Calculated properties

B_O in hexagonal lanthana (1a site, nearest neighbours 6 La + 6 O, d_avg = 2.94 Å) was studied in HSE, where its minimum B–O interatomic distance in charge state +5 equals 1.37 Å, its distance of the B atom from the lattice site, charge +5 equals 0.80 Å, its minimum B–O interatomic distance in charge state +3 equals 1.41 Å, its distance of the B atom from the lattice site, charge +3 equals 0.34 Å, its minimum B–O interatomic distance in charge state +1 equals 1.43 Å and its distance of the B atom from the lattice site, charge +1 equals 0.21 Å.